First-principles data

* Ag$_3$AuLa$_2$ (Pmm2, No. 25): vdW-DF-cx density of electronic states g(E) within roughly 0.2 eV on either side of the Fermi level 0.860 states/eV per atom
* MoTa$_7$ (C2/m, No. 12): DFT-PBEsol density of electronic states g(E) within roughly 0.2 eV on either side of the Fermi level 1.097 states/eV per atom
* In$_3$Rh$_2$ (P$\bar{3}$m1, No. 164): DFT-HSE06 density of electronic states g(E) within roughly 0.2 eV on either side of the Fermi level 0.523 states/eV per atom
* Ga$_3$Ge$_2$NiSc$_3$ (P$\bar{6}$2m, No. 189): vdW-DF-cx density of electronic states g(E) within roughly 0.2 eV on either side of the Fermi level 0.531 states/eV per atom
* Al$_4$CuNi$_3$ (Pmmm, No. 47): AM05 density of electronic states g(E) within roughly 0.2 eV on either side of the Fermi level 0.334 states/eV per atom
* CdSeTeZn (P4/mmm, No. 123): DFT-HSE06 density of electronic states g(E) within roughly 0.2 eV on either side of the Fermi level 0.214 states/eV per atom, Fermi-surface average of v$_F$ 5.318 10⁵ m/s
* MoFe2AuN (P4/mmm): mBEEF density of electronic states g(E) within roughly 0.2 eV on either side of the Fermi level 0.617 states/eV per atom, spin polarization ratio near the Fermi energy -53.59 %, maximum site-projected spin moment 2.772 Bohr magnetons
* Cd$_3$Se$_2$Sn$_2$Te$_3$ (R$\bar{3}$m, No. 166), at the lattice parameters of Sn$_2$Ge$_3$Se$_2$Te$_3$: DFT-r2SCAN density of electronic states g(E) within roughly 0.2 eV on either side of the Fermi level 0.164 states/eV per atom